| Crystal | Space group | System | Method | Result |
|---|---|---|---|---|
| cubic aluminum niobium oxide AlNbO4 | F-43m | - | DFT-PBEsol | min. optical phonon freq. at Γ (imag. as negative) 50.82 1/cm; orientationally averaged electronic relative permittivity εr,∞ 2.318; directionally averaged long-wavelength refractive index 1.523; refractive index difference ne − no 0.000 |
| Pb3SSe2 | P-3m1 | - | PET-MAD-S 1.6 (machine-learned potential) | min. optical phonon freq. at Γ (imag. as negative) 39.78 1/cm |
| monoclinic InGa3P3Sb | Pm | [010]–[100] shear strain: +4.5% | DFT-r2SCAN | min. optical phonon freq. at Γ (imag. as negative) 50.08 1/cm |
| rhombohedral La4Lu intermetallic | R-3m | pressurized to 2 GPa | DFT-PBEsol | min. optical phonon freq. at Γ (imag. as negative) 11.49 1/cm |
| tetragonal Hf3Ag intermetallic | P4/mmm | - | DFT (LDA) | min. optical phonon freq. at Γ (imag. as negative) 89.38 1/cm |
| L21 TaCo2Al | - | (001) biaxial strain, ε = -1.5% | SevenNet-0 (machine-learned potential) | min. optical phonon freq. at Γ (imag. as negative) 55.85 1/cm |
| SnSi7C2Ge6 | Imm2 | - | MACE-MPA-0 (machine-learned potential) | min. optical phonon freq. at Γ (imag. as negative) 43.34 1/cm |
| tetragonal Ni2AuGa intermetallic | P4/mmm | +2.4% (001) biaxial strain, out-of-plane dimension fixed | DFT-PBEsol | min. optical phonon freq. at Γ (imag. as negative) 88.76 1/cm |
| hexagonal BaCaOS | P63mc | - | BEEF-vdW | min. optical phonon freq. at Γ (imag. as negative) 48.91 1/cm |
| hexagonal CsPbCO3F | P-6m2 | +1.5% (0001) biaxial strain, out-of-plane dimension fixed | DFT-HSE06 | min. optical phonon freq. at Γ (imag. as negative) -120.0 1/cm |
| pyrochlore Lu2Ti2O7 | Fd-3m | -1% uniaxial strain along [001] | DFT-PBEsol | min. optical phonon freq. at Γ (imag. as negative) -25.64 1/cm; orientationally averaged electronic relative permittivity εr,∞ 6.094; directionally averaged long-wavelength refractive index 2.469; refractive index difference ne − no -0.011 |
| tetragonal LaAs2O4Br | P4/mmm | - | DFT-r2SCAN | min. optical phonon freq. at Γ (imag. as negative) -299.4 1/cm |